Calculated properties

Compound, Symmetry, System, Method, Substitution energy [eV]
SrCu2O4, I41/a, "Se substituting for O, 1 in 16", MACE-MPA-0 (machine-learned potential), 2.42